Calculated properties

monoclinic hafnium oxide, complex formed by a Ta substitutional on Hf and an In substitutional on Hf, charge 0, atom: In with 7 O at 2.10 to 2.38 Å, part of the defect by PBEsol ΔSCF on r²SCAN geometries (remark: such values missed their lab check, which had only other elements) => In 3d BE shift referenced to the indium-on-hafnium defect with charge -1 0.25 eV
amorphous oxide with a metal composition of In:Ga:Zn = 2:3:1, In atom (neighbours O at 2.04, 2.07, 2.09, 2.09 and 2.32 Å; nearest metal Zn at 3.06 Å), pristine, quenched model 4 by LAK ΔSCF on r²SCAN geometries (remark: not checked against measurements; a learned potential made the glass) => In 3d XPS binding energy shift vs. the mean over In atoms in the defect-free film -0.29 eV
CuAu-type In0.5Ga0.5As, Cd substitutional on Ga, In and Ga in alternate (001) planes (the real alloy is mostly random), charge -1, atom: In with 4 As at 2.59 to 2.64 Å, 4.2 Å from the defect by HSE06 ΔSCF on r²SCAN geometries (remark: such values missed their lab check, which had only other elements; one k-point can split like atoms by about 0.3 eV) => In 3d core-level shift relative to the perfect crystal -0.26 eV
amorphous oxide with a metal composition of In:Ga:Zn = 3:2:1, In atom (neighbours O at 2.12, 2.13, 2.13, 2.17 and 2.18 Å; nearest metal Zn at 2.99 Å; 2.37 Å from the defect) at an O vacancy (charge +2; the missing O was bonded to 2 In and 1 Ga; nearest metals Ga at 2.1 Å, In at 2.4 Å, In at 2.4 Å, In at 3.5 Å and Ga at 3.7 Å) by LAK ΔSCF on r²SCAN geometries (remark: not checked against measurements; a learned potential made the glass; without the cell's charged background, about 0.2 eV higher per unit of positive charge) => In 3d XPS binding energy shift vs. the mean over In atoms in the defect-free film 0.16 eV
amorphous oxide with a metal composition of In:Ga:Zn = 1:4:1, In atom (with a share of the trapped electrons; neighbours O at 2.12, 2.14 and 2.15 Å; nearest metal Ga at 2.72 Å; 3.57 Å from the defect) at interstitial H (charge -1; as a hydroxyl; nearest metals Ga at 2.5 Å, Ga at 2.5 Å, Ga at 2.7 Å, Ga at 2.9 Å and Zn at 2.9 Å) by HSE06 ΔSCF on r²SCAN geometries (remark: not checked against measurements; a learned potential made the glass; metals trap two of the electrons, and in HSE06 such forms are almost never as stable as charge +1; includes a lasting rearrangement of the glass; without the cell's charged background, about 0.2 eV higher per unit of positive charge) => In 3d XPS binding energy shift vs. the mean over In atoms in the defect-free film -0.90 eV
amorphous oxide with a metal composition of In:Ga:Zn = 2:1:3, In atom (neighbours O at 2.10, 2.12, 2.20 and 2.28 Å; H at 1.79 Å; nearest metal Ga at 3.15 Å; 1.79 Å from the defect) at an O vacancy holding one H (charge -1; as H on metal; the missing O was bonded to 2 In and 2 Zn; nearest metals Zn at 1.7 Å, In at 1.8 Å, Zn at 2.0 Å, In at 2.4 Å and In at 3.5 Å) by HSE06 ΔSCF on r²SCAN geometries (remark: not checked against measurements; a learned potential made the glass; it may ionize in a larger cell; metals trap two of the electrons, and in HSE06 such forms are almost never as stable as charge +1; without the cell's charged background, about 0.2 eV higher per unit of positive charge) => In 3d XPS binding energy shift vs. the mean over In atoms in the defect-free film -0.13 eV
a-In-Zn-O (cation ratio In:Zn = 1:3), In atom (neighbours O at 2.08, 2.09, 2.17, 2.26, 2.28 and 2.28 Å; nearest metal Zn at 3.01 Å; 2.67 Å from the defect) at interstitial H (charge +1; as a hydroxyl; nearest metals Zn at 2.4 Å, Zn at 2.5 Å, In at 2.6 Å, In at 2.7 Å and In at 2.7 Å) by HSE06 ΔSCF on r²SCAN geometries (remark: not checked against measurements; a learned potential made the glass; without the cell's charged background, about 0.2 eV higher per unit of positive charge) => In 3d XPS binding energy shift vs. the mean over In atoms in the defect-free film -0.26 eV
amorphous oxide with a metal composition of In:Ga:Zn = 4:1:1, In atom (with a share of the trapped electrons; neighbours O at 2.10, 2.12, 2.17 and 2.63 Å; nearest metal In at 2.95 Å; 3.96 Å from the defect) at interstitial H (charge -1; as a hydroxyl; nearest metals In at 2.5 Å, In at 2.7 Å, In at 2.8 Å, In at 3.2 Å and In at 3.3 Å) by r²SCAN ΔSCF (remark: not checked against measurements; a learned potential made the glass; metals trap two of the electrons, and in HSE06 such forms are almost never as stable as charge +1; includes a lasting rearrangement of the glass; without the cell's charged background, about 0.2 eV higher per unit of positive charge) => In 3d XPS binding energy shift vs. the mean over In atoms in the defect-free film -0.35 eV